Calculated properties

When Al(acac)(CH3)2 adsorbed on Al/Cu-terminated η2-CuAl(001) (axes b < c < a) (acac: acetylacetonate) is calculated with optB88-vdW//rev-vdW-DF2 (remark: the same calculation in rev-vdW-DF2 missed its lab check on binding energies), the ΔG of adsorption at 200 °C and a pressure of 10 Pa, harmonic adsorbate model is -0.84 eV, the ΔG of adsorption at 300 °C and a pressure of 10 Pa, harmonic adsorbate model is -0.50 eV and the ΔG of adsorption at 400 °C and a pressure of 10 Pa, harmonic adsorbate model is -0.17 eV.

We ran DFT (r2SCAN) on heavily doped InAs (F-43m) with 1.56% substitution of In by Hg ([Hg] = 2.8×10²⁰ cm⁻³) (periodic array of neutral dopants, at the undoped r2SCAN+rVV10 lattice, no spin-orbit coupling) (remark: not checked against measurements) and found that its hole–dopant coupling strength (RMS matrix element × cell volume, Δk = 0.45 Å⁻¹, 0.17 eV from the VBM) is 71 eV Å³.

When a bilayer of H-WSTe (S-W-Te from the bottom) on H-WSTe (Te-W-S from the bottom) midway between AbA BcB and AbA CaC stacking (sites lettered from the bottom, anions in capitals) is calculated with rev-vdW-DF2 (remark: not checked against measurements; sensitive to the choice of valence shells), the energy relative to AbA BcB stacking is 18.73 meV per unit cell and the perpendicular distance between facing atomic planes of neighbouring layers is 3.062 Å.

When the cleavage of the Si–N bond by HF in water for the SiF3-N(CH3)2 cluster model of SiCN (3 further explicit waters, etchant at 1 mol/L, associative path) is calculated with LC-ωPBE-D3(BJ)/SMD//B3LYP-D4 (remark: this method missed its lab check; rough, as its top isn't a saddle; ωB97M-V's Si-N barriers are far below those from measured etch rates), the largest free energy barrier at 25 °C measured from the reactants or any preceding minimum is 64.6 kJ/mol and the per-bond log10 TST rate (rate in s⁻¹) for 1 M etchant at T = 25 °C is 1.5.

When the surface reaction CHCCHCHCHO(ads) + O(ads) → CHCCHCHCO(ads) + OH(ads) on Pt(111) is calculated with rev-vdW-DF2 (remark: this method missed its lab check), the activation barrier from reactants adsorbed at infinite separation is 1.37 eV.

When Os substituting for Zr in ZrSi2 [Cmcm, no. 63] is calculated with RPBE on r2SCAN geometries (remark: not checked against measurements), the Os impurity formation energy, referenced to bulk Os and bulk Zr is 3.17 eV.

When Ga on Mg's site next to N on O's site in MgO [Fm-3m] (in its lowest form at each charge) is calculated with DD-r2SCAN (remark: the supercell may bias an open shell's anisotropy; not checked against measurements), the lowest principal value of the force dipole tensor at defect charge q = +1, Fermi level at the top of the valence band (positive when it dilates the crystal) is -0.5 eV, the median eigenvalue of Pij for q = +1 and EF = Ev (positive = lattice expansion) is 1.4 eV and the P1 in the +1 charge state for EF = Ev (elastic dipole principal values ordered P1 ≥ P2 ≥ P3, positive for dilatation of the crystal) is 6.1 eV.

We ran DFT (PBEsol) on the band of the antisymmetric Mo-O stretch of O bonded to Mo and Rh (one mode per cell) at the reacting site after the step MoO2Cl2 → MoO2Cl* + Cl* on bare Rh(111) (1.0 nm² cell) (remark: such values missed their lab check in r2SCAN+rVV10; the product may have lower forms) and found that its wave number (harmonic) is 781 cm^-1.

We ran DFT (r2SCAN) on substitutional Si on the Sb site at the Sb-core 90° Shockley partial in GaSb [F-43m, no. 216] (Burgers vector 1/6⟨112⟩, line along ⟨110⟩, glide plane (111), core structure: glide set, with the double-period reconstruction, one defect per 17.3 Å of line) and found that its shortest interatomic distance from Si in the bulk crystal (charge state -1) is 2.42 Å and its Löwdin charge of Si in the bulk, charge state -1 is -0.01 e.

We ran HSE06 on r2SCAN geometries on an O atom (bonded to 2 In and 1 Ga; 3.07 Å from the defect) at an O vacancy (charge +2; the missing O was bonded to 4 In; nearest metals In at 2.3 Å, In at 2.4 Å, In at 2.5 Å, In at 2.8 Å and In at 3.0 Å) in amorphous indium-gallium oxide (2:1 In:Ga) (remark: such values missed their lab check; a learned potential made the glass) and found that its ¹⁷O quadrupolar coupling constant C_Q is 6.24 MHz.

We ran binary-encounter-Bethe (BEB) theory on G0W0 levels//ωB97X-D3(BJ) on gaseous Pd(OH)(dmap) (name: (1-dimethylamino-2-propoxo)(hydroxo)palladium) (remark: not checked against measurements) and found that its total electron-impact ionization cross section Q_ion(10 eV) is 0.529 Å², its total electron-impact ionization cross section Q_ion(12 eV) is 1.75 Å², its total electron-impact ionization cross section Q_ion(15 eV) is 4.45 Å², its total electron-impact ionization cross section Q_ion(20 eV) is 10.1 Å², its total electron-impact ionization cross section Q_ion(30 eV) is 18.5 Å² and its total electron-impact ionization cross section Q_ion(50 eV) is 25.7 Å².

When a Co interstitial defect in HfO2 [Pca2_1, no. 29] is calculated with hybrid DFT (HSE06) (remark: this charge state isn't settled), the shortest Co–O bond length, q = -2 is 1.98 Å and the shortest Co–O bond length, q = -3 is 1.98 Å.